Calculated properties

We ran PBEsol on ZrSi3C2Ge2 in P3m1 (at 10 GPa) and found that its volume is 13.8 Å³/atom.
When an atomically thin sheet of Cd1 O2 Sn1 is calculated with PBE (remark: doubtful), the electron affinity is 3.43 eV.
We ran PBE+D3(BJ) on S3 Sn1 Sr1 in #194 and found that its volume is 24.9 Å³/atom.
We ran SevenNet-0 (machine-learned potential) on Co3 Cu2 Fe2 Pt7 in #99 and found that its bulk modulus is 191 GPa.
We ran MACE-MPA-0 (machine-learned potential) on anti-ThCr2Si2-type La2BiO2 and found that its volume is 23.6 Å³/atom.
We ran PBEsol on rutile SnO2 in P42/mnm (started as Imma) and found that its bulk modulus is 198 GPa. Measurements on it find a bulk modulus of 205 GPa.
We ran EAM (force field) on sodium (Na) in #12 and found that its energy relative to the bcc structure is -3.23 meV/atom.
When tau-manganese aluminum in #123 is calculated with r²SCAN+rVV10, the density of states within about 0.2 eV of the Fermi level is 0.514 states/eV per atom, the mean Fermi velocity is 5.097 10⁵ m/s, the spin polarisation near the Fermi level is -46.84 % and the largest spin moment on one atom is 2.756 μB. Experimentally, MnAl (τ, P4/mmm) has an ordered moment of 1.94 μB (for Mn).
When Fe1 Hf1 O6 Sr2 in #225 is calculated with PBE, the net moment is 0.20 μB/atom.
When Hf2 O8 Ta1 W1 in #65 ((001) biaxial strain, ε = -2%) is calculated with LDA, the longest distance from Ta to its first shell of neighbours is 2.028 Å and the strain normal to the (001) plane is 2.158 %.
When beta1-trinickel silicide ((001) biaxial strain, ε = -1%) is calculated with PBEsol, the volume is 10.3 Å³/atom.
We ran PET-MAD-S 1.6 (machine-learned potential) on Al4PSb3 in P-4m2 (remark: without LO-TO splitting) and found that its top optical phonon is 387 cm-1.
When Ba4 Co6 O13 Y2 in #69 is calculated with PBE+U, the lattice constant a is 7.853 Å, the lattice constant b is 8.084 Å and the lattice constant c is 22.93 Å.
We ran GFN1-xTB (tight binding) on Mo4 S3 Se5 in #8 (-0.5% strain applied along the [010] axis) and found that its mean electron mass is 0.94 m_e.
When C1 Fe17 Y2 in #12 is calculated with PBE, the largest spin moment on one atom is 2.640 μB.
When Au1 Pd2 in #71 (strained +6.75% in shear between [100] and [010]) is calculated with PET-MAD-S 1.6 (machine-learned potential) (remark: without LO-TO splitting), the top optical phonon is 183 cm-1.